Q: What does r2SCAN meta-GGA give for Fe₇RhN₂ (Fm3̄m)?
A: The E_f is -0.10 eV/atom.

Q: What does r2SCAN meta-GGA give for Sr3Ag9Al2 (Immm)?
A: The E_f is -0.19 eV/atom.

Task: estimate the r2SCAN meta-GGA result for MoNiIr2 (Pmmn).
Answer: E_f -0.28 eV/atom

Q: What does r²SCAN+rVV10 give for RaSnS₃ (Pnma)?
A: The E_f is -1.31 eV/atom.